Formula & Symmetry & System & Method & Remark & Result \\
\hline
GaIn₃P₃Sb & #160 & uniaxial ε_[11̄00] = +3%, ε_⊥ = 0 & PET-OMat-S (machine-learned potential) & - & strain energy 7.564 meV atom⁻¹; σ (uniaxial, tension positive) 2.889 GPa \\
As₂Ga₅N₃ & #160 & - & rMS-RPBEl & doubtful: it includes the strain energy of another functional's geometry & heat of formation -0.01 eV/atom \\
CoGe₂IrLu & #119 & ε_biax = -0.75% in the (001) plane & HSE06 hybrid DFT & - & calculated bandgap 0.00 eV \\
NTiV & #129 & - & SCAN & - & heat of formation -1.38 eV/atom \\
HgZn7S6Te2 & P3m1 & +2% biaxial strain in the (0001) plane & DFT (PBEsol) & doubtful & c-axis lattice thermal conductivity at 300 K 2.120 W/(m·K) \\
MgY₃ & #221 & fixed Y₃Al cell & AM05 & - & DOS near E_F (about ±0.2 eV) 1.464 states/eV per atom; mean Fermi velocity ⟨v_F⟩ 2.418 10⁵ m/s \\
Al₂Ga₃N₃O₃ & #25 & - & MS0 & doubtful & harmonic average of the effective mass of holes over crystal directions 2.331 m₀ \\
CdGeK₂S₄ & #82 & - & r2SCAN meta-GGA & without LO-TO splitting & maximum zone-center phonon frequency (no LO-TO splitting) 384 cm^-1 \\
BrCs₄H₃ & #47 & - & PET-MAD-S 1.6 (machine-learned potential) & - & V/N 38.1 Å3/atom \\
Fr₂Se₃ & #36 & - & PET-MAD-S 1.6+D3(BJ) (machine-learned potential) & - & Voigt–Reuss–Hill shear modulus 5.51 GPa; VRH Young's modulus 14.09 GPa; Poisson's ratio from the Hill-averaged bulk and shear moduli 0.277; longitudinal sound velocity v_l (polycrystalline) 1.759 km/s; shear sound speed (polycrystalline) 0.977 km/s; θ_D from the mean sound velocity 95.31 K \\
RuTa₂W & #225 & - & r2SCAN meta-GGA & - & wavenumber of the lowest-lying optical phonon at the Brillouin zone centre (negative if imaginary) 166.9 cm^-1 \\
Si3C & R3m & at 5 GPa & HSE06 hybrid DFT & - & calculated bandgap 0.00 eV \\
GeMoSi & #22 & - & HSE06 hybrid DFT & - & DOS near E_F (about ±0.2 eV) 0.119 states/eV per atom \\
Sn2PbSi & P-6m2 & - & r2SCAN meta-GGA & - & heat of formation 0.21 eV/atom \\
AlCuMgS₄Zn & #82 & - & LMBJ & - & calculated bandgap 2.79 eV \\
nickel mononitride & #216 & fixed MnN cell & DFT-LDA & - & magnetic moment per atom 0.00 μB/atom \\